First-principles data

Crystal  Space group  Case  Method  CBM effective mass [m_e]
Bi2IBr  Cm, No. 8  +3% shear strain between [100] and [010]  PBE+D3(BJ)  0.23